Calculated properties

When Pd on Ti's site in tetragonal SrTiO3 in I4/mcm (charge -1, spin 1/2, about C1 symmetry, nucleus: Pd with 6 O at 1.99 to 2.13 Å, part of the defect and with the most spin) is calculated with HSE06 hybrid DFT (remark: transition-metal guests' couplings missed their lab check; some of the distortion may be the host's own; the orbital term is left out, and may be large), the axial term (A∥ − a)/2 of the hyperfine interaction with the palladium-105 nucleus is -39.1 MHz.